| formula | space group | case | method | remark | result |
|---|---|---|---|---|---|
| Y2Sc6O | Fm-3m | boron substituting for oxygen (BO), 1 in 4 | HSE | - | electronic DOS in a window of about ±0.4 eV centered on the Fermi energy 1.156 states/eV per atom |
| Mg3ZnGe2O8 | R-3m | Sb substituting for Ge, 1 in 4 | r²SCAN | - | lattice parameter a 5.926 Å; c 14.51 Å; average of the 4 shortest interatomic distances from the doping site 1.991 Å; lattice volume change on a per-atom basis 4.035 % |
| W2CoPt | I4/mmm | (100) surface, 5.6 Å film | HSE | - | WF 4.53 eV |
| WMo2Ru5 | Fmm2 | - | r²SCAN | - | electronic DOS in a window of about ±0.4 eV centered on the Fermi energy 0.801 states/eV per atom |
| Ca2ScPt4Al3 | P-4m2 | neutral Al vacancy (8-fold site), 30-atom cell | GGA-PBEsol | - | electronic DOS in a window of about ±0.4 eV centered on the Fermi energy 0.493 states/eV per atom |
| Pd2ZnIn | P4/mmm | cadmium substituting for indium (CdIn), 1 in 8 | GAM | doubtful: it includes the strain energy of another functional's geometry | energy of substitution 0.23 eV |
| PtTe5 | P2/m | (100) surface, 5.1 Å film | rVV10 | doubtful: it includes the strain energy of another functional's geometry | E_surf 0.40 J/m2 |
| In2Al2PSbAs2 | Cmm2 | - | r²SCAN | - | v_L (polycrystal) 4.880 km/s; isotropic aggregate V_S 2.728 km/s; θ_D from the mean sound velocity 303.7 K |
| Zr4RhGa | I422 | - | HSE | - | theoretical E_g 0.00 eV |
| NiAg2Cu5 | Pmmm | lithium substituting for copper (LiCu) (next to 2 Ag and 10 Cu), 1 in 20 | r²SCAN+rVV10 | - | electronic DOS in a window of about ±0.4 eV centered on the Fermi energy 0.417 states/eV per atom |
| InGaS3 | P61 | tin substituting for indium (SnIn), 1 in 6 | r²SCAN | - | lattice parameter a 6.804 Å; c 18.09 Å; average of the 5 shortest interatomic distances from the doping site 2.684 Å; lattice volume change on a per-atom basis 0.822 % |
| LiH2N | C2/c | two-dimensional crystal, 1 layer | HISS | - | average electron effective mass 0.77 m_e |